{"compound": "orthorhombic ordered Cd0.5Hg0.5S0.5Te0.5", "space_group": "Pmm2", "method": "SOGGA", "remark": "without LO-TO splitting", "highest-frequency Γ mode without LO–TO splitting [1/cm]": 265}
{"compound": "Sc6Al2CN", "space_group": "Fm-3m", "method": "PET-OMAD-S (machine-learned potential)", "remark": "without LO-TO splitting", "highest-frequency Γ mode without LO–TO splitting [1/cm]": 535}
{"compound": "tetragonal Sc2ZnGeN4", "space_group": "I-4", "system": "+1.6% biaxial strain parallel to (110)", "method": "PBEsol", "lowest zone-centre optic mode frequency (negative when imaginary) [1/cm]": 167.5, "direction-averaged optical dielectric constant": 6.695, "directionally averaged long-wavelength refractive index": 2.587}
{"compound": "hexagonal CsBr (caesium bromide)", "space_group": "P6_3/mmc", "method": "PBEsol", "calculated lowest direct band-gap energy E_dir [eV]": 4.304, "expt.": "CsBr (CsCl type, Pm-3m): band gap 7.3 eV (mostly low-temperature values)"}
{"compound": "h-TiAl2", "system": "-2% biaxial strain parallel to (100)", "method": "PBEsol", "lowest zone-centre optic mode frequency (negative when imaginary) [1/cm]": 217.5}
{"compound": "orthorhombic ordered Si0.5Ge0.5", "space_group": "Fmmm", "system": "under 3 GPa", "method": "MS2", "atomic volume [Å³ per atom]": 21.8}
{"compound": "orthorhombic ordered Sn0.25Ge0.25Si0.5O2", "space_group": "Cmm2", "method": "PET-OMAD-S (machine-learned potential)", "remark": "without LO-TO splitting", "highest-frequency Γ mode without LO–TO splitting [1/cm]": 860}
{"compound": "4H-zinc monosulfide", "space_group": "P6_3mc", "system": "under 7.5 GPa", "method": "DD-RSH-CAM", "calculated energy band gap [eV]": 4.35, "expt.": "ZnS (4H, P63mc) at ambient pressure: band gap 3.85 eV"}